Within r2SCAN shifted to the HSE06 gap, CsAgPtF₆ (P312) is found to have a direct absorption onset at α = 1 μm⁻¹ of 4.38 eV, a calculated excess of the optical onset over the energy gap of 0.01 eV, a direct absorption onset at α = 10 μm⁻¹ of 4.44 eV, a direct optical absorption coefficient α at λ = 589 nm of 0.00 per μm and an ideal solar cell efficiency for a 0.5 μm thick absorber with direct absorption only of 0.0 %.